hydroxylated monoclinic HfO2(-111) surface (2.3 terminal OH/nm², 2.3 bridging OH/nm²), surface O atom (bonded to 2 Hf, and to Zr of the adsorbate; 0.6 Å below the adsorbate-free surface's top heavy atom) beside the adsorbed product of the step O-H* + O-Zr(OH)3* → (O)2Zr(OH)2* + H2O (earlier: ZrCl4 binds at O-H and loses Cl as HCl, then H2O replaces the grafted group's Cl with OH, releasing HCl (three times)), θ = 0.76 nm⁻² / r2SCAN on r2SCAN+rVV10 geometries (remark: the product may have lower forms) / Bader charge of O (ground state) -1.28 e / Bader charge of O (with the core hole, counting its charge) -0.78 e
monoclinic ZrO2 (P21/c), F on O's site next to Mg on Zr's site, charge -1, on the O site with 3 Zr at 2.05 to 2.16 Å, atom: O with 2 Zr at 1.98 to 2.10 Å and 1 Mg at 2.02 Å, 2.0 Å from the defect / r²SCAN / Bader charge of O (ground state) -1.32 e / change in the Bader charge of O (from the perfect crystal) -0.02 e